Computed values

HSE06 run on hafnium zirconate [Pc, #7], substitutional silicon on the hafnium site paired with substitutional tungsten on the hafnium site, polar orthorhombic phase, Hf and Zr in alternate (001) planes, charge 0, spin 1, about C1 symmetry, nucleus: O with 1 W at 2.08 Å, 2 Zr at 2.15 to 2.23 Å and 1 Hf at 2.24 Å, 2.08 Å from the atom with the most spin (remark: the sign means little, as η is near 1) finished: e²qQ/h for ¹⁷O = 1.46 MHz, quadrupole asymmetry parameter = 0.93
HSE06 on r2SCAN geometries run on a-InGaZnO (In:Ga:Zn = 3:2:1), O atom (bonded to 1 In and 2 Ga; 3.11 Å from the defect) at an O vacancy (charge 0; the missing O was bonded to 1 In and 2 Ga; nearest metals Ga at 1.5 Å, Ga at 1.7 Å, In at 2.7 Å, Ga at 3.3 Å and Zn at 3.6 Å) (remark: such values missed their lab check; a learned potential made the glass; the sign means little, as η is near 1) finished: C_Q (e²qQ/h) of ¹⁷O = 4.74 MHz
r2SCAN on r2SCAN+rVV10 geometries run on bare Co(0001) surface, surface Co atom (bonded to H and 9 Co; level with the adsorbate-free surface's top heavy atom; one of 4 alike) beside reacted H2Se (split into Se (on Co) and 2 × H (on Co)), coverage 1.19 per nm² (remark: other products may be lower) finished: ground-state Bader charge of Co = 0.07 e, Q_Bader of Co (final state, incl. core-hole charge) = -0.05 e, Co atomic spin moment (ground state) = 1.80 μ_B, Co local spin moment in the core-ionized state = 0.46 μ_B
optB88-vdW on rev-vdW-DF2 geometries run on bare MgO(100), ordered monolayer of the alcohol C8H18O (R-OH → RO* + H*, R = octyl, H* on a surface anion) (remark: this kind of calculation missed its lab check; at one density or more, protons moved, so the layer isn't quite the equation's product) finished: energetically most favorable coverage on a per-molecule basis (out of 3.25, 3.79 and 4.55) = 4.55 molecules/nm²
r2SCAN+rVV10 run on low-cristobalite SiO2(101) carrying 4.9 single (Q³) SiOH groups per 100 Å², reaction Al-O-H* + GaMe3 → Al-O-GaMe2* + CH4 (next cycle's ligand exchange; following O-H* + AlMe3 → O-AlMe2* + CH4 and then O-AlMe2* + H2O → O-AlMe(OH)* + CH4 and then O-AlMe(OH)* + H2O → O-Al(OH)2* + CH4; the grafted Al is bonded to one O and one OH of the surface), 1.63 nm² cell (remark: not checked against measurements; the reference surface relaxed to a lower form; the starting fragment isn't quite the equation's) finished: reactant Ead (negative for exothermic adsorption) = -1.12 eV, energy of reaction ΔEr (reactants and products both separated) = -2.02 eV, ΔE (separated reactants → adsorbed products, before desorption) = -2.23 eV, desorption energy of the gas-phase product = 0.21 eV
r²SCAN run on cubic indium monophosphide [F-43m, #216], substitutional oxygen on the phosphorus site paired with substitutional oxygen on the phosphorus site, charge +2, C2v symmetry, local vibrational mode: the 2nd highest of 6, shared by the defect's O and O (remark: the structure may be metastable in r2SCAN) finished: harm. freq. = 393 cm-1, harmonic vibrational frequency (64-site supercell, single k-point) = 399 cm-1, harmonic frequency with ¹⁸O replacing ¹⁶O at both O sites of the defect = 374 cm-1
rev-vdW-DF2 run on interstitial hydrogen just below the aluminum-terminated (001) surface of θ-phase CuAl2, 1.4 H atoms/nm², most stable site up to 2.15 Å deep (remark: this method missed its lab check on pure metals) finished: ΔE_abs for ½ H2(g) → H(abs) (exothermic negative) = 0.41 eV, ΔE relative to on-surface H = 0.46 eV
optB88-vdW//rev-vdW-DF2 run on Co(EtCp) adsorbed on Co/Si-terminated CoSi2(110) (remark: the same calculation in rev-vdW-DF2 missed its lab check) finished: formation energy, ΔE_form, using solid Co, CH4 gas and H2 gas as references = 5.13 eV
optB88-vdW//rev-vdW-DF2 run on reaction Al(CH3)2(Cp)* → Al(CH3)(Cp)* + CH3* on Al-terminated NiAl(100) (remark: the same calculation in rev-vdW-DF2 missed its lab check) finished: ETS − E(gas-phase reactant) = -2.30 eV
HSE06//r2SCAN+rVV10 run on Fe adatom on single-layer 1T-PtSe2 (remark: the same calculation in r2SCAN+rVV10 missed its lab check on barriers; the program warned about an electronic state; may depend on the cell and k-mesh) finished: hopping barrier along the easiest diffusion direction = 0.327 eV
r²SCAN run on amorphous In-Zn oxide (In:Zn = 1:3), O atom (bonded to 3 In and 1 Zn; 3.24 Å from the defect) at an O vacancy (charge +2; the missing O was bonded to 1 In and 3 Zn; nearest metals Zn at 2.2 Å, Zn at 2.4 Å, Zn at 2.4 Å, In at 2.6 Å and Zn at 3.1 Å) (remark: such values missed their lab check; a learned potential made the glass) finished: C_Q (e²qQ/h) of ¹⁷O = -2.04 MHz, η (EFG) = 0.84
ωB97X-D3(BJ) run on homogeneous gas reaction in which RhCl3 oxidatively adds H2O to afford RhH(OH)Cl3 finished: O–H interatomic distance for the bond undergoing reaction in the second reactant = 0.96 angstrom, Mayer bond order of the second reactant's reacting oxygen–hydrogen bond = 1.00, Hirshfeld charge at the O center of the second reactant = -0.33 e
r2SCAN on HSE06 geometries run on cubic Y2O3 [Ia-3], Zn on Y's site, charge -2, spin 1/2, on the Y site with 6 O at a mean 2.28 Å, about C1 symmetry, nucleus: Y with 6 O at 2.25 to 2.36 Å, 3.15 Å from the atom with the most spin (remark: this charge is never the stable one; the isotropic part lacks core polarization) finished: isotropic HFCC of ⁸⁹Y = -15.0 MHz, Y-89 axial HFCC b (A∥ = a_iso + 2b) = -2.43 MHz
HSE06 ΔSCF on r2SCAN+rVV10 geometries run on am-Al2O3 with a surface OH concentration of 7.2 per nm², surface O atom (bonded to 2 Al; accepting an H bond from N; 2.3 Å below the adsorbate-free surface's top heavy atom) beside reacted Zr(NEtMe)4 (turned into C12H33N4Zr (with H from the slab, on O)), coverage 0.45 per nm² (remark: its lab check passed, but had no case like this; one small patch, and a learned potential made the glass; the surface is metastable, as it has a lower form; other products may be lower) finished: BE(O 1s) relative to E_vac of the surface prior to adsorption (single-line experimental calibration) = 535.23 eV, O 1s CLS relative to the substrate component = -0.76 eV
rev-vdW-DF2 run on cluster of 5 Mg atoms on the clean β-Si3N4(0001) surface, lowest form found, unreacted with the surface (remark: the same calculation in r2SCAN+rVV10 missed its lab check; an atom lies within the surface; a cluster changed between flat and heaped in this method; the surface is metastable, as it has a lower form; the flat form isn't level) finished: E_f/atom, referenced to the bulk metal = -1.45 eV, per-atom atomization energy of the supported cluster, to free atoms and the bare surface = 2.83 eV, energy cost of dividing into two surface-bound clusters with 3 and 2 atoms = -0.55 eV
DD-PBE0 run on diffusion of the pair of substitutional As and a vacancy on Si sites along the Σ19 (331)[1-10] symmetric tilt grain boundary in diamond-cubic Si, charge 0 (remark: not checked against measurements; its electronic state is unsure) finished: migration barrier along [1-10] = 1.68 eV, lowest activation energy for migration along the boundary minus that in the bulk = 0.58 eV, migration barrier in the easiest direction minus the bulk's, plus the segregation energy = -0.40 eV